formula & system & functional & remark & result \\
\hline
reaction Ru(cymene)(tmm)* → Ru(cyclo[C(C(CH3)2)CHCHC(CH3)CHCH])(tmm)* + H* on Ru(0001) precovered with 5.0 O per nm² & 1.59 nm² cell, cymene: p-cymene, tmm: trimethylenemethane & rev-vdW-DF2 & this method missed its lab check on clean surfaces' barriers; any barrier to entering the layer is left out & apparent activation barrier, referenced to the gas-phase reactant -0.97 eV \\
intermediate of the gas-phase reaction Hf(CH3O)3Cp + SiH(OSiH3)3 → HfH(CH3O)2Cp + Si(OCH3)(OSiH3)3 & singlet, with both the old and the new bonds; second reactant: a molecular model of a hydride; surface modeled: silica & PBE0-D3(BJ)//ωB97X-D3(BJ) & not checked against measurements & enthalpy minus the summed enthalpies of the isolated reactants, all at 298 K -19.2 kJ mol⁻¹ \\
hexafluoroacetylacetone in its enol form on the clean titanium (0001) surface & non-dissociative adsorption, θ = 0.84 nm⁻² & r2SCAN+rVV10 & the slab's magnetism is unchecked; the slab's magnetism is probably much exaggerated; at best metastable, as a reacted form is lower in r2SCAN+rVV10 & surface deformation energy 0.44 eV; deformation energy of the adsorbate 5.60 eV; interaction energy of the deformed adsorbate and surface -11.57 eV; nonlocal dispersion contribution to the adsorption energy -0.73 eV \\
Ru transport along the coincidence interface of Cu(111) with Ti(0001) & CSL-type match of 4:3 surface cells, in-plane rotation 30°, Ti strain -0.6% and -0.6% & DFT-r2SCAN & this method missed its lab check; an idealized interface; metastable, as the host can rebuild around the defect; the defect probably lies lower away from the interface & activation energy in the easiest direction minus the bulk value -0.80 eV; activation energy in the easiest direction minus the bulk value, plus the segregation energy -1.97 eV \\